cubic BaSrFe2C6 [Fm-3m, no. 225], at the lattice parameters of BaSrFe2O6 by PBEsol+DMFT => largest persistent d-electron local moment in the paramagnet 0.286 μB, maximum instantaneous local moment of a d shell 1.657 μB, quasi-particle mass in units of the bare band mass 1.104
hexagonal Cr2CSn [P63/mmc, no. 194], at the lattice parameters of V2CSn by PBEsol+DMFT => largest persistent d-electron local moment in the paramagnet 0.736 μB, maximum instantaneous local moment of a d shell 2.086 μB, quasi-particle mass in units of the bare band mass 1.726